Computed values

crystal, symmetry, method, remark, C44 [GPa], VRH Poisson's ratio, longitudinal sound velocity vl (polycrystalline) [km s⁻¹], S-wave velocity of the polycrystalline material [km s⁻¹], Debye temperature ΘD from the average sound velocity [K]
O6Ru2Sr, #193, N12, -, 27.83, 0.340, 5.330, 2.624, 367.9
PtRu7, #187, GFN1-xTB (tight binding), -, 30.17, 0.332, 4.667, 2.340, 319.1
Cu2IrNi, #139, PET-OMat-S (machine-learned potential), -, 91.28, 0.360, 4.611, 2.156, 312.8
AgCo15Sn4, #123, PET-OMat-S (machine-learned potential), -, 73.98, 0.347, 4.723, 2.287, 325.9
Li3O4P, #121, PET-OMat-S (machine-learned potential), -, 62.60, 0.254, 7.332, 4.208, 648.5
Cd7HgS6Se2, P3m1, SevenNet-0 (machine-learned potential), -, 11.45, 0.375, 3.602, 1.611, 179.8
PuZn2, #191, SevenNet-l3i5 (machine-learned potential), doubtful: it relaxed to a cell whose proportions differ from the given one's by over 8%, 44.23, 0.326, 3.687, 1.872, 233.3
HgIn4Sb4Te, #160, PET-OMat-S (machine-learned potential), -, 13.87, 0.309, 3.146, 1.654, 165.7